First-principles data

We ran GGA-PBEsol on trigonal Cu₆Hf₂TiAs₆ (P3̄1m) and found that its formation enthalpy is -0.40 eV per atom.
When trigonal Re₂WS₄Te₂ (P3m1) is calculated with rev-vdW-DF2, the mass density is 8.167 g/cm3, the average distance from each atom to its closest neighbor is 2.512 Å, the a-axis lattice constant is 3.363 Å, the unit cell dimension c is 19.51 Å and the average distance from the Re site to its 6 nearest neighbors is 2.413 Å.
We ran HSE03+SOC on hexagonal RuGa₂Al₆ (P6̄2m) and found that its cell volume per atom is 16.0 Å³ per atom.
We ran PBEsol+D3(BJ) on trigonal ordered Ga₀.₈₇₅Al₀.₁₂₅S (P3m1) (under biaxial strain of +2% in the (0001) plane) and found that its calculated Eg^dir is 1.267 eV.
We ran PET-MAD-S 1.6+D3(BJ) (machine-learned potential) on K3AlF6 (Fm-3m) (started as Fm-3m) and found that its cell volume per atom is 15.3 Å³ per atom.
When rhombohedral MoCo₃Si₄ (R3) (under biaxial strain of -0.5% in the (0001) plane) is calculated with r2SCAN meta-GGA, the mean density of states in a window of roughly ±0.2 eV centred on EF is 0.686 states/eV per atom, the total energy per atom referenced to zero strain is 0.616 meV per atom and the average in-plane stress (tensile positive) is -1.774 GPa.
We ran LDA (VWN) on tetragonal NpRh₂Ge₂ (I4/mmm) (under biaxial strain of +1.5% in the (110) plane) and found that its mean density of states in a window of roughly ±0.2 eV centred on EF is 2.221 states/eV per atom, its spin polarisation of the electronic states near the Fermi level is 79.01 % and its max. atomic spin moment ms is 3.605 Bohr magnetons.
When LaOs2Zn2C (P4/mmm) is calculated with HSE06 hybrid DFT, the lowest zone-center optical phonon frequency (negative if imaginary) is 99.75 1/cm.
When MoIrCo5Al (Amm2) is calculated with r2SCAN meta-GGA, the cell volume per atom is 11.6 Å³ per atom.
When GeH3Cl (Cmc21) (-2% biaxial strain in the (001) plane) is calculated with HSE06+D3 (remark: doubtful), the hole effective mass mh* harmonically averaged over directions is 1.594 m0.
We ran GGA-PBEsol on Fe3Ag5CoNi (Pm) and found that its average distance from the Ag site to its 12 nearest neighbors is 2.705 Å.
When Zn2SnGeP4 (C2) (C2 order) is calculated with r2SCAN meta-GGA (remark: doubtful), the CBM effective mass is 0.27 m0.
We ran r2SCAN meta-GGA on tetragonal BaZn₂Bi₂ (I4/mmm) and found that its calculated bandgap energy is 0.00 eV.
When chalcopyrite AgTlTe₂ is calculated with r2SCAN meta-GGA, the bulk modulus B0 is 38 GPa.
We ran r2SCAN meta-GGA on triclinic KAuS₂O₈ (P1̄) and found that its optical transition energy (median) is 8.859 eV.
We ran mBEEF on trigonal HgAsSb (P3m1) (+2% (0001) biaxial strain, out-of-plane dimension fixed) (remark: doubtful) and found that its total energy per atom referenced to zero strain is 2.264 meV per atom.
When FeCu2Ga3 (P4/mmm) is calculated with PET-OMat-S (machine-learned potential), the G_VRH is 35.43 GPa, the VRH Young's modulus is 96.67 GPa, the second-order elastic constant C11 is 149.9 GPa, the second-order elastic constant C12 is 110.1 GPa, the second-order elastic constant C13 is 102.7 GPa and the second-order elastic constant C33 is 139.2 GPa.
We ran MACE-MPA-0 (machine-learned potential) on rhombohedral SnGe₈C (R3m) and found that its cell volume per atom is 22.3 Å³ per atom.
We ran GGA-PBEsol on tetragonal WIr₃Ni₄ (I4/mmm) (at the lattice parameters of WCo₃Ni₄) and found that its mean density of states in a window of roughly ±0.2 eV centred on EF is 0.861 states/eV per atom.
We ran GGA-PBEsol on orthorhombic MnFe₅Ni₆ (Cmmm) and found that its formation enthalpy is -0.03 eV per atom.
When monoclinic C₆FI₂N₃O₆ (C2) (P = 0.5 GPa) is calculated with r²SCAN+D4, the CBM effective mass is 4.29 m0.
When hexagonal Ti₂CuAl₃ (P6₃/mmc) (under +1.2% shear between [112̄0] and [0001]) is calculated with GGA-PBEsol, the average distance from each atom to its closest neighbor is 2.575 Å, the shortest Ti–X distance (X in the first shell) is 2.798 Å and the distance from titanium to the furthest atom in its first coordination sphere is 3.181 Å.
We ran TASK on orthorhombic Ni₅Si (Cmmm) (AFM, alternating (100) planes) and found that its magnetic moment is 0.00 μ_B/atom.
We ran vdW-DF2 on tetragonal Cu₂HgSiSe₄ (I4̄2m) and found that its G_VRH is 18.51 GPa, its VRH Young's modulus is 48.81 GPa, its second-order elastic constant C11 is 61.63 GPa, its second-order elastic constant C12 is 36.21 GPa, its second-order elastic constant C13 is 38.03 GPa and its second-order elastic constant C33 is 55.44 GPa.